Computed values

* C₁₂H₈N₄O (space group #43): r2SCAN+rVV10 single-crystal elastic constant C44 4.6 GPa, single-crystal elastic constant C55 1.8 GPa, single-crystal elastic constant C66 4.2 GPa
* C₂₄H₁₂Cl₄O₈S₈ (space group #12): r2SCAN+rVV10 hole effective mass along the b axis 23 mₑ, hole effective mass mh* at 6° from the (100) normal 24 mₑ
* Fe₃CuSb₈ (space group #10): r2SCAN meta-GGA average Bader volume per Fe atom 13.3 Å³, average Bader volume per Cu atom 14.4 Å³, average Bader volume per Sb atom 25.3 Å³
* NaGaNb(PO₄)₃ (space group #161): r2SCAN meta-GGA closest P–O contact distance 1.50 Å, closest Ga–O contact distance 1.92 Å, closest Nb–O contact distance 1.95 Å, closest Na–O contact distance 2.35 Å
* LiMgPd2Al2 (space group P-3m1): r2SCAN meta-GGA closest Pd–Al contact distance 2.58 Å, closest Li–Mg contact distance 2.65 Å
* YMg₃Ni₂ (space group #12): r2SCAN meta-GGA cell volume per atom 20 Å³ per atom
* K₃Zn(NO₃)Cl₄ (space group #62): r2SCAN shifted to the HSE06 gap refractive index extrapolated to infinite wavelength 1.58, clamped-ion dielectric permittivity ε(∞) 2.49, refractive index at a wavelength of 589 nm 1.59, static electronic birefringence 0.065, birefringence at 589 nm 0.070, νd 52
* ScZr2Cu3 (space group Cmmm): r2SCAN meta-GGA product of resistivity and electron mean free path along the least favourable axis 17.4 ×10⁻¹⁶ Ω m², current spin polarization -31 %
* InCrVF₆ (space group #149): r2SCAN+U shifted to the HSE06 gap refractive index extrapolated to infinite wavelength 1.66, clamped-ion dielectric permittivity ε(∞) 2.76, refractive index at a wavelength of 589 nm 1.74, static electronic birefringence 0.044, birefringence at 589 nm 0.093, E_onset (direct absorption, α = 1/μm) 2.48 eV
* FrCuCoS₂ (space group #119): r2SCAN meta-GGA density of states effective mass for electrons 1.1 mₑ, effective density of states for electrons at T = 300 K 2.8e+19 cm⁻³, CB1–CB2 separation within the CBM spin channel 0.18 eV, hole effective mass 2.1 mₑ, density of states effective mass of holes 3.8 mₑ, valence band effective density of states Nv at 300 K 1.8e+20 cm⁻³
* BaFe(PO₄)F₂ (space group #14): r2SCAN+U VB1–VB2 splitting in the spin channel of the VBM 0.00 eV
* TlSc(SO4)2 (space group C2/m): r2SCAN meta-GGA hole effective mass along the b axis 2.6 mₑ, mh* at 10° from [101̄] 6.1 mₑ, mh* at 8° from [101] 34 mₑ
* ScHf2As3 (space group C2/m): r2SCAN meta-GGA product of resistivity and electron mean free path along the least favourable axis 35.9 ×10⁻¹⁶ Ω m²
* TlAcO3 (space group P21/m): r2SCAN meta-GGA bulk modulus B0 88 GPa
* C26H32N6NiO8 (space group P-1): HSE06 hybrid DFT theoretical band gap Eg 3.5 eV
* SrCd₂Br₆ (space group #12): r2SCAN+rVV10 effective mass of electrons in the layer plane 0.37 mₑ, density of states effective mass for electrons 0.40 mₑ, effective density of states for electrons at T = 300 K 6.4e+18 cm⁻³, splitting between the lowest and second-lowest conduction bands 0.67 eV, hole effective mass 2.1 mₑ, intralayer hole effective mass 2.3 mₑ
* yttrium diselenide (YSe₂) (space group #14): r2SCAN meta-GGA bulk modulus B0 74 GPa
* C₁₀H₁₈AuClCuN₄O₄ (space group #20): r2SCAN+rVV10 number of 5d electrons per gold atom in filled states 9.5, centre of gravity of the occupied Au 5d states with respect to the top of the valence band -2.92 eV, number of 2p electrons per carbon atom in filled states 2.9, centre of gravity of the occupied C 2p states with respect to the top of the valence band -4.77 eV, number of 2p electrons per oxygen atom in filled states 4.7, centre of gravity of the occupied O 2p states with respect to the top of the valence band -4.11 eV
* C₁₀H₁₈O₆ (space group #14): r2SCAN + SOC spin splitting of the valence band 0.00 meV, valence-band spin-splitting constant 0.00 eV Å, spin splitting of the conduction band 0.00 meV, linear spin-splitting coefficient of the conduction band 0.00 eV Å
* Y₂RuIrIn (space group #44): r2SCAN meta-GGA shear modulus 36.9 GPa, Young's modulus E 100 GPa, Poisson's ratio 0.35, density 9.04 g/cm³, bulk modulus (K) 113 GPa, A^U 0.90
* La8Rh3Pt2 (space group C2/m): r2SCAN meta-GGA DOS(EF) (with SOC) 0.76 per eV per atom, E_coh (SOC) 5.12 eV per atom
* CoMoO₃(SeO₃)·H₂O (space group #2): r2SCAN+U VB1–VB2 splitting in the spin channel of the VBM 0.01 eV
* TcSCl₃ (space group #1): r2SCAN+rVV10 average Bader volume per Tc atom 13.0 Å³, average Bader volume per S atom 25.1 Å³, average Bader volume per Cl atom 28.0 Å³
* C26H20N2S6 (space group P-1): r2SCAN meta-GGA band gap Eg neglecting spin-orbit coupling (r2SCAN) 0.65 eV